Simulation summary

Compound; Symmetry; Case; Functional; Remark; Result
NiSi₂ (nickel disilicide); -; close-packed B-type step (triangular microfacet) on the (111) surface, fluorite structure, unreconstructed, terrace ending in a whole Si-Ni-Si layer, one layer high, from the vicinal (553) surface with terraces 14.3 Å wide, second lowest-energy edge termination in PBEsol at midway chemical potentials, whose least coordinated atom is Ni with 4 neighbours, with 1 fewer Si atom per period than the crystal and its terraces would have, for the Ni atom with 6 neighbours within 2.80 Å; PBEsol; -; "outward displacement from the bulk site (normal to the vicinal surface) -0.12 Å; mean change in its bond lengths from the bulk -2.1 %; centre of its occupied d states (relative to the Fermi level) -2.91 eV"
Ir (iridium); Fm3̄m; open [112̄] step on the (111) surface, stepped (354) face without reconstruction, monolayer steps, 10.8 Å terrace width, 11-coordinate Ir atom counting bonds up to 3.25 Å; PBEsol; -; "outward displacement from the bulk site (normal to the vicinal surface) 0.05 Å; mean change in its bond lengths from the bulk -0.1 %; centre of its occupied d states (relative to the Fermi level) -3.61 eV"
CoSi₂ (cobalt disilicide); -; open [112̄] step on the (111) surface, fluorite structure, unreconstructed, terrace ending in a whole Si-Co-Si layer, one layer high, from the vicinal (153) surface with terraces 5.6 Å wide, second lowest-energy edge termination in PBEsol at midway chemical potentials, whose least coordinated atom is Si with 5 neighbours, stoichiometric, for the Si atom with 8 neighbours within 2.76 Å; PBEsol; -; "outward displacement from the bulk site (normal to the vicinal surface) 0.08 Å; mean change in its bond lengths from the bulk 0.9 %"
NiAl; Pm-3m; step along [011] on the Al-ended (100) surface, unreconstructed, one layer high, from the vicinal (3 -1 1) surface with terraces 6.1 Å wide, third lowest-energy edge termination in PBEsol at midway chemical potentials, whose least coordinated atom is Al with 4 neighbours, with 1 more Al atom per period than the crystal and its terraces would have, mean over the Ni atoms with 13 neighbours within 2.98 Å; PBEsol; -; "outward displacement from the bulk site (normal to the vicinal surface) 0.04 Å; mean change in its bond lengths from the bulk 0.1 %; centre of its occupied d states (relative to the Fermi level) -2.38 eV"
WSi₂ (tungsten silicide); -; ledge along [11̄0] on the (110)-oriented surface, C11b structure, unreconstructed, one layer high, from the vicinal (2 2 -1) surface with terraces 15.6 Å wide, second lowest-energy edge termination in PBEsol at midway chemical potentials, whose least coordinated atom is Si with 5 neighbours, stoichiometric, mean over the Si atoms with 8 neighbours within 3.13 Å; PBEsol; -; "outward displacement from the bulk site (normal to the vicinal surface) 0.02 Å; mean change in its bond lengths from the bulk 0.1 %"
Co (cobalt metal); P6₃/mmc; open [11̄00] step on the (0001) surface, unreconstructed monatomic steps, vicinal (1 1 2̄ 10) surface, terrace width 6.1 Å, averaged over the two alternating steps and over Co atoms with coordination number 6 (cutoff 2.92 Å); PBEsol; -; "outward displacement from the bulk site (normal to the vicinal surface) -0.14 Å; mean change in its bond lengths from the bulk -2.8 %; centre of its occupied d states (relative to the Fermi level) -2.04 eV; atomic magnetic moment 1.88 μB"
Cu (copper); Fm3̄m; ledge along [010] on the (100)-oriented surface, stepped (401) face without reconstruction, monolayer steps, 7.1 Å terrace width, 6-coordinate Cu atom counting bonds up to 3.03 Å; PBEsol; -; "outward displacement from the bulk site (normal to the vicinal surface) -0.13 Å; mean change in its bond lengths from the bulk -2.6 %; centre of its occupied d states (relative to the Fermi level) -2.30 eV"
RuAl (ruthenium monoaluminide); Pm3̄m; ledge along [11̄1] on the (110)-oriented surface, stepped (6 5 1̄) face without reconstruction, monolayer steps, 13.4 Å terrace width, 12-coordinate Ru atom counting bonds up to 3.09 Å; PBEsol; -; "outward displacement from the bulk site (normal to the vicinal surface) 0.13 Å; mean change in its bond lengths from the bulk 0.6 %; centre of its occupied d states (relative to the Fermi level) -2.12 eV"
Ta; Im-3m; step along [1-10] on the (110) surface, unreconstructed, one layer high, from the vicinal (3 3 -2) surface with terraces 4.9 Å wide, for the Ta atom with 7 neighbours within 3.41 Å; PBEsol; -; "outward displacement from the bulk site (normal to the vicinal surface) -0.33 Å; mean change in its bond lengths from the bulk -4.8 %; centre of its occupied d states (relative to the Fermi level) -1.44 eV"
MoSi₂ (moly disilicide); -; ledge along [11̄1] on the (110)-oriented surface, C11b structure, unreconstructed, one layer high, from the vicinal (4 3 -1) surface with terraces 13.7 Å wide, third lowest-energy edge termination in PBEsol at midway chemical potentials, whose least coordinated atom is Mo with 5 neighbours, with 1 fewer Si atom per period than the crystal and its terraces would have, for the Mo atom with 5 neighbours within 3.13 Å; PBEsol; -; "outward displacement from the bulk site (normal to the vicinal surface) -0.14 Å; mean change in its bond lengths from the bulk -4.0 %; centre of its occupied d states (relative to the Fermi level) -1.93 eV"
Ru; P63/mmc; close-packed steps (A and B in turn) on the (0001) surface, unreconstructed, one layer high, from the vicinal (01-16) surface with terraces 7.0 Å wide, mean of two alternating steps, mean over the Ru atoms with 7 neighbours within 3.15 Å; PBEsol; -; "outward displacement from the bulk site (normal to the vicinal surface) -0.14 Å; mean change in its bond lengths from the bulk -2.5 %; centre of its occupied d states (relative to the Fermi level) -2.55 eV"
ZrB₂ (zirconium boride); P6/mmm; (0001)-oriented surface, isostructural with AlB₂, relaxed (1×1) slab 17.8 Å thick, cleaved at a 1.78 Å layer spacing to give one Zr face and one B face, for the Zr atom nearest the vacuum on the Zr face; r2SCAN; r2SCAN probably overstates the clean faces' magnetism; "outward displacement from the bulk site -0.07 Å; lateral displacement from the bulk site 0.00 Å; Bader charge 0.93 e; shortest Zr-B distance 2.49 Å; atomic magnetic moment 0.36 μB"